Calculated properties

Formula  Symmetry  System  Theory  Result
RhCoO3  R3c  -  r2SCAN+U  magnetic moment 0.40 μB/atom
Fe8SiO3(PO4)(P2O7)3  P1  -  r2SCANh  r²SCANh bandgap E_g 0.40 eV
ZnNi7P2  I4/mmm  -  DFT (r2SCAN)  average volume per atom 11.4 Å^3/atom
Be4Ir3Co  Im-3m  transition: Néel  r2SCAN disordered spins  mean-field estimate of T_N from the spin-disordered state 61 K
selenium nitride  C2/c  -  r2SCAN+rVV10  magnetic moment 0.00 μB/atom
Th3Sr3F16  P31m  -  DD-r2SCANH with spin-orbit coupling  computed bandgap 3.94 eV
SnBeMg15Si15As24P8  P1  (110) slab  DFT (r2SCAN)  surface formation energy 0.78 J/m²
Zr14N15  P-3m1  -  DFT (r2SCAN)  average volume per atom 12.2 Å^3/atom
PtTiSi  F-43m  -  hybrid DFT (HSE06)  computed direct band gap 2.67 eV
Sc8TlSe3S9  P-3m1  -  DFT (r2SCAN)  modulus of elasticity in shear 18 GPa; modulus of elasticity in tension 45 GPa
CsZr14Ga4Sn2Si8  Immm  (001) surface  DFT (r2SCAN)  electron work function 1.67 eV
tin monoarsenide  Pbam  -  r2SCANh  computed bandgap 1.75 eV